{"compound": "BaCo3(P2O7)2", "space_group": "P21/c, no. 14", "method": "hybrid DFT (HSE06)", "calculated band gap [eV]": 4.84}
{"compound": "SmCdB5O10", "space_group": "P21/c, no. 14", "method": "hybrid DFT (HSE06)", "remark": "4f levels left out", "calculated band gap [eV]": 6.56}
{"compound": "NiSb(PO4)2", "space_group": "P21/m, no. 11", "method": "hybrid DFT (HSE06)", "calculated band gap [eV]": 1.05}
{"compound": "MgMn(OH)2Cl2", "space_group": "P3m1, no. 156", "method": "hybrid DFT (HSE06)", "calculated band gap [eV]": 4.79}
{"compound": "Cs2Ni3Se4", "space_group": "Fmmm, no. 69", "method": "GW (G0W0 from r2SCAN)", "calculated band gap [eV]": 1.41}
{"compound": "RbFeCl3", "space_group": "C2/c, no. 15", "method": "hybrid DFT (HSE06)", "calculated band gap [eV]": 3.62}
{"compound": "Mg3Pd2Ga4", "space_group": "C2/m, no. 12", "method": "DFT (r2SCAN)", "calculated band gap [eV]": 0.00}
{"compound": "Tl2HgUBr8", "space_group": "P2/m, no. 10", "method": "hybrid DFT (HSE06)", "calculated band gap [eV]": 2.76}
{"compound": "Tb2Ru2O7", "space_group": "Fd-3m, no. 227", "method": "hybrid DFT (HSE06)", "remark": "4f levels left out", "calculated band gap [eV]": 1.57}
{"compound": "Na6IrO6(O2)", "space_group": "P-1, no. 2", "method": "DFT (r2SCAN)", "calculated band gap [eV]": 0.00}
{"compound": "Li5CrBr4Cl4", "space_group": "Cmmm", "method": "hybrid DFT (HSE06)", "calculated band gap [eV]": 3.30}
{"compound": "Na4Sc3UTe8", "space_group": "R-3m", "method": "hybrid DFT (HSE06)", "calculated band gap [eV]": 1.04}
{"compound": "CsRbHCl", "space_group": "R3m, no. 160", "method": "hybrid DFT (HSE06)", "calculated band gap [eV]": 4.30}
{"compound": "BaAsH", "space_group": "P21/m, no. 11", "method": "hybrid DFT (HSE06)", "calculated band gap [eV]": 1.14}
{"compound": "CsZn4SbO7", "space_group": "P63mc", "method": "DFT (r2SCAN)", "calculated band gap [eV]": 1.58}
{"compound": "Er3Ag3Ga8", "space_group": "Immm, no. 71", "method": "DFT (r2SCAN)", "remark": "4f levels left out", "calculated band gap [eV]": 0.00}